First-principles data

[ωB97X-D3(BJ)] gaseous pyrazole⁺, doublet, cation of: pyrazole: least positive Hirshfeld charge on one CH group = 0.20 e, most positive Hirshfeld charge on one CH group = 0.30 e, Hirshfeld charge on the N atom that bears no H = -0.03 e, Hirshfeld charge on the NH group = 0.29 e, lowest Hirshfeld spin population on one CH group = -0.03, highest Hirshfeld spin population on one CH group = 0.49
[ωB97X-D3(BJ)] gaseous imidazole: least positive Hirshfeld charge on one CH group = 0.02 e, most positive Hirshfeld charge on one CH group = 0.12 e, Hirshfeld charge on the NH group = 0.08 e, Hirshfeld charge on the N atom that bears no H = -0.24 e